Crystal & Symmetry & Functional & Result \\
\hline
LuMgPd2 & Fm-3m & r2SCAN & share of sunlight that a flat surface absorbs 24 %; plasmonic quality −ε1/ε2 at 633 nm 1.72; reflectance at 633 nm 71 %; transmittance of daylight through a film 10 nm thick 51 %; contrast of the reflectance between polarisations at 633 nm 0 points; mean ε2 of the transitions between bands from 800 to 2500 nm 13.6 \\
YCd2InS4 & P-3m1 & HSE06 & energy of formation -1.1 eV/atom \\